Simulation summary

| Formula | Symmetry | System | Functional | Remark | Result |
|---|---|---|---|---|---|
| cubic Al8SbAs7 | F-43m, No. 216 | C_Sb defect, ordered alloy | HSE06 + a hydrogenic model with r2SCAN's band mass | not checked against measurements | acceptor ionization energy (0/−1) 0.08 eV; transition level ε(0/−1) measured down from the CBM 1.59 eV |
| clean NiSi(010) surface (indexed in Pnma with b as the shortest axis) | - | surface Si atom (bonded to 4 Ni and Si, and to N of the adsorbate; 0.1 Å above the adsorbate-free surface's top heavy atom) beside intact adsorbed SiH2(NHtBu)2, surface coverage 0.44 nm⁻² | r2SCAN on r2SCAN+rVV10 geometries | the thin slab distorts; the surface is metastable, as it has a lower form | ground-state q_Bader(Si) 0.73 e; net Bader charge of the core-ionized silicon atom, core-hole charge included -0.01 e |